First-principles data

| crystal | symmetry | case | functional | computed band gap [eV] |
|---|---|---|---|---|
| (101) Pt2Ag3 surface | I4/mmm | d_slab = 8.3 Å | hybrid DFT (HSE06) | 0.00 |
| YSc2Te4 | C2/m | (001) surface, 12.8 Å film | r2SCAN+SOC | 0.00 |
| Sc5GeS5 | C2/m | (010) surface, 7.8 Å film | DFT (LDA) | 0.00 |
| Pt2SeSO8 | Amm2 | - | r2SCAN+D3(BJ) | 0.48 |
| (110) IrNiCu4 surface | P4/mmm | d_slab = 9.2 Å | hybrid DFT (HSE06) | 0.00 |
| BaSrHfS4 | P21/m | - | hybrid DFT (HSE06) | 3.44 |
| (010) RbO3 surface | P21/c | d_slab = 8.5 Å | hybrid DFT (HSE06) | 0.00 |
| (100) ordered Cs0.5Rb0.5SbS2 surface | C2 | d_slab = 15.8 Å | DFT (r2SCAN) | 2.17 |
| (11-20) BaSc2S3 surface | P-3m1 | d_slab = 9.5 Å | DFT (LDA) | 0.00 |
| Ba2Zn | - | thin (110)-oriented layer, thickness ≈ 12 Å, Hf substituted for the outermost Ba | HSE12 | 0.00 |
| HfZrTi2Se8 | - | sheet | DFT (PBEsol) | 0.00 |
| Ba3CaMg | Cmcm | (001) surface, 9.3 Å film | HSEsol | 0.00 |
| BaBi2F12 | P-1 | free-standing 2D crystal, 2-layer-thick film | rVV10 | 2.40 |
| BaPd2Ga | Pmmn | - | hybrid DFT (HSE06) | 0.00 |
| SrCaSb2O2Se3 | Cm | - | SCAN | 0.65 |
| Sr4Ca3Au2 | C2/m | - | DFT (PBEsol) | 0.00 |